| Formula | Case | Theory | Remark | one third of the trace of the optical dielectric tensor |
|---|---|---|---|---|
| polar orthorhombic ZrO2 (space group 29) with cation-site Ga at 6.25% and compensating O vacancies on 1.56% of the O sublattice | stress-free, Zr30Ga2O63 SQS supercell, one configuration | r²SCAN+rVV10 | not checked against measurements | 4.98 |
| tetragonal (P42/nmc) ZrO2 with La on 3.12% of the cation sites, Al on 3.12% of the cation sites and compensating vacancies on 1.56% of the O sites | stress-free, one quasi-random Zr30LaAlO63 cell | hybrid DFT (HSE06) | not checked against measurements; the tetragonal cell is distorted, and is tetragonal only on average | 4.63 |
| monoclinic (P21/c) Hf0.5Zr0.5O2 with La on 12.5% and Ge on 6.25% of cation sites and compensating vacancies on 3.12% of O sites | stress-free, Hf13Zr13La4Ge2O62 SQS supercell, one configuration | r²SCAN+rVV10 | not checked against measurements | 4.68 |
| P42/nmc ZrO2 containing 6.25 cation% La, 6.25 cation% Y and compensating vacancies on 3.12% of O sites | stress-free, Zr28La2Y2O62 SQS supercell, one configuration | r²SCAN+rVV10 | not checked against measurements | 4.98 |
| La/Ta co-doped tetragonal Hf0.5Zr0.5O2 (P42/nmc) with 6.25% La and 6.25% Ta on the cation sites | epitaxial constraint: polar phase (001), biaxial strain 0%, orientation of lowest energy for this phase, 1 SQS, Hf14Zr14La2Ta2O64 | r²SCAN+rVV10 | not checked against measurements; the tetragonal cell is distorted, and is tetragonal only on average | 4.91 |
| yttrium- and silicon-doped Pca2_1 ZrO2 with the two dopants on 6.25% and 3.12% of the cation sites respectively and 1.56% of the O sites vacant for charge compensation | stress-free, Zr29Y2SiO63 SQS supercell, one configuration | r²SCAN+rVV10 | not checked against measurements | 4.91 |
| Hf0.5Zr0.5O2 in the tetragonal P42/nmc phase with 9.38% cerium substitution on the cation sublattice | stress-free, Zr15Hf14Ce3O64 SQS supercell, one configuration | r²SCAN+rVV10 | not checked against measurements | 5.16 |
| Ce:HfO2, tetragonal P42/nmc, 6.25% cation-site substitution, dopants ordered into adjacent cation planes in turn perpendicular to the polar-phase b axis | Hf30Ce2O64 supercell, cell shape and volume relaxed to zero stress | hybrid DFT (HSE06) | not checked against measurements | 4.54 |
| P42/nmc HfO2 containing 12.5 cation% La, 6.25 cation% Ce and compensating vacancies on 3.12% of O sites | stress-free, Hf26La4Ce2O62 SQS supercell, one configuration | DFT (PBEsol) | not checked against measurements; the tetragonal cell is distorted, and is tetragonal only on average; the cell is held, and may deform if free | 5.28 |
| tetragonal (P42/nmc) ZrO2 with Y on 6.25% of the cation sites and compensating vacancies on 1.56% of the O sites | clamped to the polar phase's (001) plane at -2% biaxial strain, in its own lowest orientation, one quasi-random Zr30Y2O63 cell | DFT (LDA) | not checked against measurements | 5.51 |
| P42/nmc tetragonal ZrO2, Ca on 3.12% of cation sites, compensating O vacancies on 1.56% of O sites | epitaxial constraint: polar phase (111), biaxial strain 0%, orientation of lowest energy for this phase, 1 SQS, Zr31CaO63 | r²SCAN+rVV10 | not checked against measurements | 5.04 |
| P42/nmc tetragonal HfO2, Sr on 3.12% of cation sites, compensating O vacancies on 1.56% of O sites | epitaxial constraint: polar phase (001), biaxial strain -2%, orientation of lowest energy for this phase, 1 SQS, Hf31SrO63 | DFT (r2SCAN) | not checked against measurements; the tetragonal cell is distorted, and is tetragonal only on average | 4.67 |
| monoclinic (P21/c) ZrO2 with Ti on 18.8% of the cation sites | stress-free, one quasi-random Zr26Ti6O64 cell | DFT (PBEsol) | not checked against measurements | 5.63 |
| polar orthorhombic Hf0.75Zr0.25O2 (space group 29) with cation-site La at 12.5% and compensating O vacancies on 3.12% of the O sublattice | stress-free, Hf21Zr7La4O62 SQS supercell, one configuration | DFT (r2SCAN) | not checked against measurements | 4.71 |
| P42/nmc-phase ZrO2 (tetragonal) | in-plane lattice fixed to the polar phase's (101) plane at -1% biaxial strain, most stable orientation of this phase | DFT (LDA) | not checked against measurements | 5.59 |
| P42/nmc tetragonal HfO2, Sr on 6.25% of cation sites, compensating O vacancies on 3.12% of O sites | epitaxial constraint: polar phase (111), biaxial strain -2%, orientation of lowest energy for this phase, 1 SQS, Hf30Sr2O62 | DFT (r2SCAN) | not checked against measurements; the tetragonal cell is distorted, and is tetragonal only on average | 4.59 |
| P21/c-phase ZrO2 with 6.25% Ce on cation sites, the dopants filling adjacent cation planes in turn, with the plane normal along the polar phase's b axis | Zr30Ce2O64 supercell, cell shape and volume relaxed to zero stress | DFT (r2SCAN) | not checked against measurements | 4.97 |
| monoclinic HfO2, space group P21/c, with Lu on 12.5% and Ta on 12.5% of cation sites | stress-free, Hf24Lu4Ta4O64 SQS supercell, one configuration | DFT (PBEsol) | not checked against measurements | 5.04 |
| HfO2 in the tetragonal P42/nmc phase with 6.25% tin substitution on the cation sublattice | epitaxial constraint: polar phase (001), biaxial strain -2%, orientation of lowest energy for this phase, 1 SQS, Hf30Sn2O64 | DFT (PBEsol) | not checked against measurements; the tetragonal cell is distorted, and is tetragonal only on average | 5.08 |
| monoclinic (P21/c) ZrO2 with La on 12.5% of the cation sites and compensating vacancies on 3.12% of the O sites, with the dopants filling adjacent cation planes in turn, normal to the polar phase's a axis | Zr28La4O62 supercell, cell shape and volume relaxed to zero stress | hybrid DFT (HSE06) | not checked against measurements | 4.44 |
| m-HfO2 (space group P21/c) with substitutional Sc at 3.12% of cation sites and F at 1.56% of anion sites | stress-free, Hf31ScO63F SQS supercell, one configuration | r²SCAN+rVV10 | not checked against measurements | 4.55 |
| polar orthorhombic ZrO2 (space group 29) with cation-site Cr at 12.5% and compensating O vacancies on 3.12% of the O sublattice | stress-free, Zr28Cr4O62 SQS supercell, one configuration | DFT (r2SCAN) | not checked against measurements | 5.10 |
| tetragonal (P42/nmc) ZrO2 with Si on 12.5% of the cation sites, the dopants occupying adjacent cation planes in turn, normal to the c axis of the polar phase | Zr28Si4O64 supercell, cell shape and volume relaxed to zero stress | DFT (PBEsol) | not checked against measurements; the tetragonal cell is distorted, and is tetragonal only on average | 5.31 |
| tetragonal (P42/nmc) ZrO2 with Ca on 6.25% of the cation sites and W on 6.25% of the cation sites | stress-free, one quasi-random Zr28Ca2W2O64 cell | DFT (LDA) | not checked against measurements | 5.58 |
| P42/nmc tetragonal ZrO2, Sr on 3.12% of cation sites, compensating O vacancies on 1.56% of O sites | epitaxial constraint: polar phase (111), biaxial strain -1%, orientation of lowest energy for this phase, 1 SQS, Zr31SrO63 | DFT (PBEsol) | not checked against measurements | 5.51 |
| aluminum- and titanium-doped Pca2_1 ZrO2 with the two dopants on 12.5% and 6.25% of the cation sites respectively and 3.12% of the O sites vacant for charge compensation | stress-free, Zr26Al4Ti2O62 SQS supercell, one configuration | r²SCAN+rVV10 | not checked against measurements | 4.85 |
| polar orthorhombic (Pca21) ZrO2 with Gd on 12.5% of the cation sites and F on 6.25% of the anion sites | stress-free, Zr28Gd4O60F4 SQS supercell, one configuration | hybrid DFT (HSE06) | not checked against measurements | 4.47 |
| P42/nmc tetragonal ZrO2, Ba on 3.12% of cation sites, compensating O vacancies on 1.56% of O sites | epitaxial constraint: polar phase (001), biaxial strain +1%, orientation of lowest energy for this phase, 1 SQS, Zr31BaO63 | r²SCAN+rVV10 | not checked against measurements; the tetragonal cell is distorted, and is tetragonal only on average | 4.97 |
| vacancy-compensated Fe-doped HfO2 (monoclinic, P21/c) with 12.5% Fe on cation sites and 3.12% vacancies on O sites | stress-free, Hf28Fe4O62 SQS supercell, one configuration | hybrid DFT (HSE06) | not checked against measurements | 4.32 |
| monoclinic Hf0.5Zr0.5O2, space group P21/c, with Sc on 6.25% and W on 3.12% of cation sites | stress-free, Zr15Hf14Sc2WO64 SQS supercell, one configuration | DFT (PBEsol) | not checked against measurements | 5.21 |
| P42/nmc tetragonal Hf0.5Zr0.5O2, Y on 6.25% of cation sites, compensating O vacancies on 1.56% of O sites | epitaxial constraint: polar phase (111), biaxial strain +1%, orientation of lowest energy for this phase, 1 SQS, Hf15Zr15Y2O63 | DFT (LDA) | not checked against measurements; the tetragonal cell is distorted, and is tetragonal only on average | 5.29 |
| tetragonal (P42/nmc) HfO2 with Sc on 12.5% of the cation sites and compensating vacancies on 3.12% of the O sites | clamped to the polar phase's (111) plane at -2% biaxial strain, in its own lowest orientation, one quasi-random Hf28Sc4O62 cell | r²SCAN+rVV10 | not checked against measurements; the tetragonal cell is distorted, and is tetragonal only on average | 4.69 |